Calculated properties

With rev-vdW-DF2, we obtain for the band of the skeletal bend at Si bonded to three C and O (mixed with the skeletal bend at In bonded to six O; the lower in wavenumber of 2 such; one mode per cell) at the reacting site after the step O-H* + SiMe3(NMe2) → O-SiMe3* + HNMe2 on In<sub>2</sub>O<sub>3</sub>(111) (bixbyite, hydroxylated, 3.4 bridging OH/nm²) (A<sub>cell</sub> = 1.8 nm²) (remark: not checked against measurements; the product may have lower forms; less sure, as it couples to atoms that were held) an infrared intensity per cell for polarization perpendicular to the surface of 1.6 km/mol.
Calculations on an O atom (bonded to 2 In, 1 Ga and 1 Zn; 2.86 Å from the defect) at an O vacancy holding one H (charge -1; as H on metal; the missing O was bonded to 2 Ga and 1 Zn; nearest metals Ga at 1.9 Å, Zn at 2.1 Å, Ga at 2.7 Å, Ga at 3.1 Å and Zn at 3.4 Å) in a-InGaZnO<sub>4</sub> with DFT-r2SCAN (remark: not checked against measurements; a learned potential made the glass; it may ionize in a larger cell; metals trap two of the electrons, and in HSE06 such forms are almost never as stable as charge +1; without the cell's charged background, about 0.2 eV higher per unit of positive charge; with the core hole its sign may differ) yield an initial-state ΔBE(O 1s) vs. the O mean in the defect-free film of 0.06 eV and a defect-induced initial-state shift in the O 1s binding energy of the same atom of 0.04 eV.
Calculations on CH<sub>2</sub>CH(CH<sub>2</sub>)O* → CH<sub>2</sub>CHCH<sub>2</sub>* + O* on Mo(110) with r2SCAN+rVV10//rev-vdW-DF2 (remark: the same calculation in rev-vdW-DF2 missed its lab check) yield an E<sub>TS</sub> − E<sub>IS</sub>, with the adsorbed reactant as initial state of 0.11 eV.
Calculations on a vacancy of C next to a vacancy of Si in 4H-SiC [P63mc] (4H polytype, charge 0, spin 1, on the hexagonal site of Si and the quasi-cubic site of C, about Cs symmetry, nucleus: Si with 4 C at 1.83 to 1.90 Å, 1.83 Å from the atom with the most spin, mean of 2 alike) with DFT-HSE06 (remark: the ground state is unsure; the isotropic part lacks core polarization) yield an isotropic ²⁹Si hyperfine parameter A<sub>iso</sub> of 9.65 MHz and a b(²⁹Si) (A∥ = a + 2b) of -0.38 MHz.
Calculations on adsorbed SiCl<sub>2</sub> on the hydroxylated (-111) surface of monoclinic HfO<sub>2</sub>, with 2.3 terminal and 2.3 bridging OH groups per nm² (coverage 0.76 per nm², reacted: split into SiCl (on Hf and O) and Cl (on Hf), 1 Si-Cl bond opened) with rev-vdW-DF2//r2SCAN+rVV10 (remark: not checked against measurements; other products may be lower) yield a reactive adsorption energy from the gas (negative if exothermic) of -2.61 eV.
With optB88-vdW//rev-vdW-DF2, we obtain for the reaction HCOOH* → CHOH* + O* on Rh(211) precovered with 1.7 hfac per nm² (1.78 nm² cell, hfac: hexafluoroacetylacetonate) (remark: not checked against measurements; the search may have missed a lower arrangement of the layer) a ΔE<sub>rxn</sub> (species adsorbed separately) of 0.17 eV.
With ωB97X-D3(BJ), we obtain for the transition state of the gas-phase oxidative addition RhCl(CO) + SiH4 → RhH(SiH3)Cl(CO) (triplet path) a modulus of the imaginary frequency ω‡ of 365 cm-1, a Hirshfeld group charge Q of the atoms originating from the first reactant of 0.07 e and a spin density summed over the first reactant's atoms of 1.61.
Calculations on the aqueous conversion of [Sb(HPO4)(OH)2(H2O)]⁻ (seesaw, singlet, ligand bound by 1 phosphoryl O, protonated at phosphoryl O) to [Sb(HPO4)(OH)2]⁻ (trigonal pyramidal, singlet, ligand bound by 1 phosphoryl O, protonated at phosphoryl O) (balanced by liquid water; ligand, in any protonation state: phosphate) with r2SCAN-D4/SMD//B3LYP-D4 with no outer waters (remark: not checked against measurements) yield a standard Gibbs energy change (ΔG°, 25 °C) of -2.2 kJ/mol.
Calculations on Ru<sub>Mo</sub> in molybdenum monophosphide [P-6m2, No. 187] with DFT-r2SCAN (remark: not checked against measurements) yield an E<sub>sol</sub>(Ru), μ_Ru = E<sub>bulk</sub>(Ru), μ_Mo = E<sub>bulk</sub>(Mo) of 0.84 eV.
With r2SCAN+rVV10, we obtain for the etch step (*O)2SiF2 + PF5(g) → (*O)SiF3 + *OPF4 (PF5 breaking the Si-O back bond) on (0001)-oriented α-quartz (SiO<sub>2</sub>) with 9.7 × 10¹⁴ geminal surface hydroxyls per cm² (1.44 nm² slab model) a Si-F distance at the transition state (a bond that the reaction forms) of 1.79 Å, a O-P distance at the transition state (a bond that the reaction forms) of 1.71 Å, a scissile F–P bond length in the transition structure of 1.82 angstrom and a scissile Si–O bond length in the transition structure of 2.17 angstrom.
With DFT-r2SCAN, we obtain for an In atom (bonded to 5 O; 2.77 Å from the defect) at an O vacancy (charge 0; the missing O was bonded to 1 In, 1 Ga and 1 Zn; nearest metals Ga at 1.4 Å, Zn at 1.5 Å, In at 2.8 Å, Ga at 3.3 Å and Zn at 3.5 Å) in amorphous multicomponent oxide with In, Ga and Zn cations in a mole ratio of 1:1:4 (remark: not checked against measurements; a learned potential made the glass; with the core hole its sign may differ) an initial-state ΔBE(In 1s) vs. the In mean in the defect-free film of 0.12 eV and a defect-induced initial-state shift in the In 1s binding energy of the same atom of 0.07 eV.
With DFT-HSE06, we obtain for LiRuIn<sub>2</sub> intermetallic [Fm-3m, No. 225] (after r2SCAN structural relaxation) a Sharvin conductance per unit area through the (001) plane of 0.783 ×10¹⁵ S/m², a Sharvin conductance per unit area through the (110) plane of 0.768 ×10¹⁵ S/m² and a Sharvin conductance per unit area through the (111) plane of 0.755 ×10¹⁵ S/m².
With binary-encounter-Bethe (BEB) theory on Hartree-Fock orbitals with an ωB97M-V threshold, we obtain for gaseous SiMe3Et (name: ethyltrimethylsilane) (remark: not checked against measurements) a total cross section for ionization by electron impact at 70 eV of 17.6 Å², a total cross section for ionization by electron impact at 100 eV of 16.9 Å², a total cross section for ionization by electron impact at 200 eV of 13.2 Å², a total cross section for ionization by electron impact at 500 eV of 7.63 Å² and a total cross section for ionization by electron impact at 1000 eV of 4.59 Å².
With r2SCAN+rVV10, we obtain for a ruthenium adatom on titanium (0001) (unreacted on the surface) (remark: this method missed its lab check; the slab's magnetism may be an artefact) an atomic binding energy to the surface, referenced to the atom in vacuum (positive if bound) of 6.46 eV.
Calculations on an ordered monolayer of the sulfonic acid C18H38O3S (R-SO3H → RSO3* + H*, R = octadecyl, H* on a surface anion) on bare (0001)-oriented α-Al<sub>2</sub>O<sub>3</sub> substrate with rev-vdW-DF2 (remark: not checked against measurements; a small difference, which magnifies errors) yield a reaction energy ΔE<sub>r</sub> per molecule inserted into the monolayer (from 2.56 to 3.41 molecules/nm², negative if downhill) of -4.7 eV and a reaction energy ΔE<sub>r</sub> per molecule inserted into the monolayer (from 3.41 to 5.11 molecules/nm², negative if downhill) of -2.5 eV.
With DFT-r2SCAN, we obtain for a nearest-neighbor H<sub>i</sub>–Al<sub>Si</sub> pair in hafnon (hafnium(IV) silicate) (charge 0, C1 symmetry, local vibrational mode: the 2nd highest of 4, a bend or wag of H across its bond to O) (remark: may lie within the host's longitudinal optical band) a Δω<sub>harm</sub> (¹⁶O → ¹⁸O at an O site 0.98 Å from the defect H) of -2.5 cm-1.